Mg₂Ag₈Zn (Imm2, orthorhombic)
functional: DFT (r2SCAN)
states at the Fermi level: 0.31 per eV per atom

Cu₃MnSe₄ (P4̄3m, cubic)
functional: DFT (r2SCAN)
states at the Fermi level: 0.50 per eV per atom